Computed values

* Zr4C2O (space group C2/m): r2SCAN meta-GGA closest atom–atom distance 2.270 Å
* thallium bismuth selenide (Tl5BiSe4) (space group C2/m): HSE06 hybrid DFT closest atom–atom distance 2.944 Å
* InGeTe3 (space group P21/m): DFT (PBEsol) closest atom–atom distance 2.768 Å
* rhodium platinum germanide (RhPt2Ge4) (space group C2/m): r2SCAN meta-GGA closest atom–atom distance 2.498 Å
* K2BF6 (space group Cm): r2SCAN meta-GGA closest atom–atom distance 1.390 Å
* Hg3S2Se (space group Cc): r2SCAN meta-GGA closest atom–atom distance 2.559 Å
* NaBH4 (space group P42/nmc), (001) surface, 11.6 Å film: HSE06 hybrid DFT closest atom–atom distance 1.220 Å
* sodium lithium hafnium oxide (Na2Li2HfO4) (space group C2/m): r2SCAN meta-GGA closest atom–atom distance 1.916 Å